Simulation summary

Task: estimate the Slack's formula on r2SCAN+U's elastic constants result for V3Tl5O12 [C2/c, No. 15].
Answer: lattice thermal conductivity at 300 K from the Slack model 0.7 W m⁻¹ K⁻¹

Q: What does DFT (r2SCAN) give for In2BeTe4 [I-4, No. 82]?
A: The density is 5.49 g/cc, the signed distance to the hull of all other phases (positive above) is -2 meV atom⁻¹ and the atomization energy per atom is 2.98 eV atom⁻¹.

Q: What does hybrid DFT (HSE06) give for diantimony tritelluride [P6_3mc, No. 186]?
A: The calculated min. direct gap is 0.49 eV.

Q: What does hybrid DFT (HSE06) give for SnCaSe2 [P4/mmm, No. 123]?
A: The average volume per atom is 26.9 Å³ per atom.

Task: estimate the Boltzmann equation in PET-OMat, on a structure that the potential relaxed and DFT didn't result for CrFeO3 [R3c, No. 161] (temperature: 300) (remark: without scattering by spins).
Answer: κ_lat along the b axis at 300 K from the phonon Boltzmann equation with a machine-learned potential 19.28 W m⁻¹ K⁻¹ and c-axis lattice thermal conductivity at 300 K from the Boltzmann transport equation with a machine-learned potential 20.95 W m⁻¹ K⁻¹

Q: What does HSEsol give for Ga2HgP3H3Te [Cmc2_1, No. 36]?
A: The low-frequency dielectric constant is 9.5.

Task: estimate the the Bethe-Salpeter equation (on r2SCAN's bands) result for BaTeF6 [P-1, No. 2] (gap: G0W0).
Answer: BSE binding energy of the lowest singlet exciton 1.392 eV, splitting between the lowest singlet and the lowest bright exciton 90 meV, energy difference ΔE between the first non-dark singlet state and the lowest singlet state 90 meV, total oscillator strength of the lowest bright exciton 1.59 per nm³, oscillator strength f of the lowest-energy bright exciton, maximized over light polarization 4.8 per nm³ and exciton singlet–triplet splitting 1245.0 meV

Q: What does DFT (r2SCAN) give for Sc3Zr4Tc16Zn [P3m1]?
A: The shear modulus of elasticity is 45 GPa and the Young's modulus E is 127 GPa.

Q: What does HSE06, on the structure from r2SCAN give for Gd4Ba3O9 [R32, No. 155]?
A: The ion-clamped dielectric constant from the HSE06 hybrid functional is 3.78.

Task: estimate the DFT (r2SCAN) result for titanium(IV) oxide-OI.
Answer: shear modulus of elasticity 111 GPa and Young's modulus E 287 GPa
When TiO2 (phase not stated) is measured, the Young's modulus is 280 GPa (typical, dense ceramic). When TiO2 (tetragonal) is measured, the shear modulus is 113 GPa (polycrystal, 293 K).

Task: estimate the DFT (r2SCAN) result for the (102) facet of Al6Zn2Co [I4/mmm, No. 139] (ISPIN = 1).
Answer: specific surface energy 1.21 J/m2

Q: What does DFT (r2SCAN) give for the (105) facet of Sc3AsSe2 [Immm, No. 71]?
A: The vacuum work function is 3.06 eV.